DFT results

At the ωB97M-V/SMD//B3LYP-D4 with no outer waters level, [Cd(C3H4N2)(OH)(H2O)4]⁺(aq) (octahedral, singlet, ligand bound by 1 ring N, protonated at ring N; ligand, in any protonation state: imidazole) shows a Wiberg bond order between cadmium and the coordinated ring nitrogen of 0.19, a WBI(Cd–OH) of 0.26, a Cd–Ow Wiberg bond index (min) of 0.06 and a Cd–H₂O Wiberg bond order (highest value) of 0.07.